Simulation summary

Calculations on SiO2 (P6222) (-1% biaxial strain in the (0001) plane) with GGA-PBEsol yield an E_strained − E_unstrained of 1.376 meV/atom and an avg. in-plane stress (+ = tension) of -1.399 GPa.
With optB88-vdW, we obtain for Mo2S8WZr (Pmm2) (-2% axial strain in the [100] direction) an E_strained − E_unstrained of 4.343 meV/atom and a σ (uniaxial, tension positive) of -3.747 GPa.
Calculations on Cu7Zn (P2/m) (-2% uniaxial strain along [100]) with GGA-PBEsol (remark: doubtful) yield an E_strained − E_unstrained of 2.430 meV/atom.
Calculations on brookite (titanium dioxide) (-4.5% (001) biaxial strain, out-of-plane dimension fixed) with GFN1-xTB (tight binding) yield an E_strained − E_unstrained of 44.20 meV/atom and an avg. in-plane stress (+ = tension) of -17.86 GPa.
Calculations on GeSbScTe4 (Cmme) (+1.6% (001) biaxial strain) with MACE-MPA-0 (machine-learned potential) yield an E_strained − E_unstrained of 3.332 meV/atom and an avg. in-plane stress (+ = tension) of 1.061 GPa.
With Tersoff (force field), we obtain for ordered Ge0.2Si0.8 (R3m) (+2% uniaxial deformation along [0001], cell otherwise fixed) an E_strained − E_unstrained of 4.614 meV/atom and a σ (uniaxial, tension positive) of 3.559 GPa.
Calculations on sinoite (disilicon dinitride oxide) (+0.5% axial strain in the [001] direction) with PET-OMAD-S+D3(BJ) (machine-learned potential) yield an E_strained − E_unstrained of 0.257 meV/atom and a σ (uniaxial, tension positive) of 1.398 GPa.
With r²SCAN, we obtain for D019 Ti3Ga (P63/mmc) (+0.75% uniaxial strain along [11-20]) an E_strained − E_unstrained of 0.260 meV/atom and a σ (uniaxial, tension positive) of 0.850 GPa.
Calculations on CoNi2RuSi8 (P4mm) (+1% (001) biaxial strain, out-of-plane dimension fixed) with PET-OMat-S (machine-learned potential) yield an E_strained − E_unstrained of 2.542 meV/atom and an avg. in-plane stress (+ = tension) of 2.950 GPa.
Calculations on Mg2O4Pt (Imma) (-2.25% uniaxial deformation along [001], cell otherwise fixed) with PET-MAD-S 1.6 (machine-learned potential) yield an E_strained − E_unstrained of 3.123 meV/atom and a σ (uniaxial, tension positive) of -3.996 GPa.
Calculations on Pb2HfZrO6 (P4mm) (-0.8% biaxial strain in the (110) plane) with r²SCAN yield an E_strained − E_unstrained of 1.871 meV/atom and an avg. in-plane stress (+ = tension) of -2.398 GPa.
With CHGNet 0.3.0 (machine-learned potential), we obtain for CrN4NbW2 (P3m1) (-2% (0001) biaxial strain) an E_strained − E_unstrained of 10.91 meV/atom and an avg. in-plane stress (+ = tension) of -8.181 GPa.